First-principles data

* CoSn2O6 (No. 136): r2SCAN+U+rVV10 net magnetic moment 0.0 μB per atom
* TaOsIr (Ama2): r2SCAN meta-GGA net magnetic moment 0.0 μB per atom